Computed values

Co9FeTi2 (space group P4/mmm)
functional: DFT (r2SCAN)
remark: doubtful
formation energy: -0.1 eV per atom

In4SnTe4 (space group Pa-3)
functional: hybrid DFT (HSE06)
formation energy: -0.4 eV per atom

Hf3Ta2SbN6 (space group P3m1)
functional: DFT (PBEsol)
formation energy: -1.2 eV per atom

Al3GaN2P2 (space group P3m1)
functional: hybrid DFT (HSE06)
remark: doubtful: it includes the strain energy of another functional's geometry
formation energy: -0.6 eV per atom